Calculated properties

We ran PBE0-D3(BJ) on the gas-phase reaction Sb(NEtMe)3 → SbH(NEtMe)2 + MeN=CHMe (remark: not checked against measurements) and found that its ΔH_rxn at 298 K is 94.3 kJ/mol and its entropy of reaction, ΔS_rxn (T = 298 K, P = 1 bar) is 189 J/(mol K). When the reaction C4H10O3P* + H2 → BuPO3H2 + H* at a full inhibitor layer of butylphosphonic acid (bound by BuPO3H2 + OH* → PC4H10O3* + H2O; 0.7 per nm²) on model SiOCH: methylated a-SiO₂, 2.8 Si-CH₃ nm⁻², 1.4 OH nm⁻² (1.45 nm² surface unit cell, gas-phase pressure of 10 Pa) is calculated with transition-state theory on HSE06-D3(BJ)//r2SCAN+rVV10 (remark: r2SCAN+rVV10 missed its lab check on layers' densities and losses; one patch of a glass that a learned potential made; the slab may have a lower form), the log10(net TOF / s⁻¹) at 150 °C, without competing reactions is -17.0, the log10(net TOF / s⁻¹) at 250 °C, without competing reactions is -13.4, the log10(net TOF / s⁻¹) at 350 °C, without competing reactions is -10.9 and the log10(net TOF / s⁻¹) at 450 °C, without competing reactions is -9.1.